Cd3Zn2S4Te (space group C2), In substituting for Cd (site 1 of 3), 1 in 9 | r2SCAN (remark: doubtful: the k-mesh, or the interpolation on it, may be too coarse) | doped-site bond distance d_avg, averaged over the 4 nearest neighbours 2.744 Å
Cu2HgSiS4 (space group Pmn21), Hf substituting for Hg, 1 in 4 | HSE06 | doped-site bond distance d_avg, averaged over the 4 nearest neighbours 2.488 Å | atomic volume change ΔΩ/Ω_0 0.833 %
SrCu2O3 (strontium copper oxide) (space group Cmmm), Co_Cu, doped with 12.5% cobalt | r2SCAN (remark: doubtful: the cells may be in different spin or electronic states, so their differences needn't come from the stated change) | doped-site bond distance d_avg, averaged over the 4 nearest neighbours 1.861 Å
Pt2Si (platinum silicide) (space group P31m), Nb_Pt (4-fold site), 1 of 18 replaced | PBEsol (remark: doubtful: a reported test of magnetic order or of stability may not show what is said of it) | doped-site bond distance d_avg, averaged over the 4 nearest neighbours 2.575 Å | atomic volume change ΔΩ/Ω_0 1.604 %
Bi2O2Se (space group I4/mmm), Cr substituting for Bi, 1 in 10 | r2SCAN (remark: doubtful: the run may have ended in a false, metastable or unconverged electronic or spin state) | doped-site bond distance d_avg, averaged over the 4 nearest neighbours 1.940 Å
Ga7N2P2As3 (space group P1), O_N (site 2 of 2), 1 of 4 replaced | r2SCAN (remark: doubtful: the cells may differ in a second way, such as a distortion that only some of them made, so their differences needn't come from the stated change) | doped-site bond distance d_avg, averaged over the 4 nearest neighbours 2.276 Å
Ga6Al2N3As5 (space group P1), O_N (site 2 of 3), 1 of 6 replaced | r2SCAN (remark: doubtful: a label or description may not fit the structure that was computed) | doped-site bond distance d_avg, averaged over the 4 nearest neighbours 2.255 Å
scheelite-type BaMoO4 (space group I41/a), Ag substituting for Mo, 1 in 4 | HSE06 | doped-site bond distance d_avg, averaged over the 4 nearest neighbours 1.939 Å | atomic volume change ΔΩ/Ω_0 1.029 %